Simulation summary

With DFT (r2SCAN), we obtain for model 2 of the a-SiO2/a-InGaZnO4 interface with a nearby oxygen vacancy (4.4 Å into the amorphous SiO2 from interface 2, at a site bonded to 2 Si) (remark: one site in one model; shallow levels aren't counted) a stable charge state at the VBM of amorphous InGaZnO4 of 2 e and a stable defect charge for the Fermi level at the bottom of the conduction band of amorphous InGaZnO4 of 0.00 e.
Calculations on V_O–2H complex near the interface of a-Al2O3 on a-InGaZnO4 (2.0 Å into the amorphous Al2O3 from interface 2) with HISS (remark: one site in one model; shallow levels aren't counted; the passivant doesn't stay bonded at the defect; includes a wider rearrangement of the stack; its depth differs with its charge) yield a stable charge state at the VBM of amorphous InGaZnO4 of 4 e and a stable defect charge for the Fermi level at the bottom of the conduction band of amorphous InGaZnO4 of 2 e.